Within r2SCAN+U fit to orders, La₂NiFeO₆ [P2₁/c] is found to have a magnon band width W_mag (fit to spin configurations) of 370 meV, a Weiss temperature θ from a fit to spin-configuration energies of 446 K, a mean-field estimate of the Curie point from Jij fitted to spin-configuration energies of 614 K and a spin wave stiffness coefficient from exchange constants fitted to spin configurations of 98 meV Å².

Within r2SCAN+U fit to orders, V₃O₅ [P2/c] is found to have a magnon band width W_mag (fit to spin configurations) of 185 meV, a Weiss temperature θ from a fit to spin-configuration energies of 187 K, a mean-field estimate of the Curie point from Jij fitted to spin-configuration energies of 227 K and a spin wave stiffness coefficient from exchange constants fitted to spin configurations of 89 meV Å². In the lab, V3O5 (P2/c) shows a Curie-Weiss temperature of -338 K (monoclinic, low-temperature, below the 430 K transition).

La4NiMn3O12 [R-3] was studied in r2SCAN+U fit to orders, where its magnon band width W_mag (fit to spin configurations) equals 245 meV, its Weiss temperature θ from a fit to spin-configuration energies equals 753 K, its mean-field estimate of the Curie point from Jij fitted to spin-configuration energies equals 782 K and its spin wave stiffness coefficient from exchange constants fitted to spin configurations equals 160 meV Å².

Cr₂Se₂S [C2/c] was studied in r2SCAN+rVV10 fit to orders, where its magnon band width W_mag (fit to spin configurations) equals 107 meV, its Weiss temperature θ from a fit to spin-configuration energies equals 379 K, its mean-field estimate of the Curie point from Jij fitted to spin-configuration energies equals 379 K and its spin wave stiffness coefficient from exchange constants fitted to spin configurations equals 177 meV Å².

Within r2SCAN+rVV10 fit to orders, CrSeBr [P3̄m1] is found to have a magnon band width W_mag (fit to spin configurations) of 142 meV, a Weiss temperature θ from a fit to spin-configuration energies of 569 K and a mean-field TC or TN from Jij fitted to spin-configuration energies of 569 K.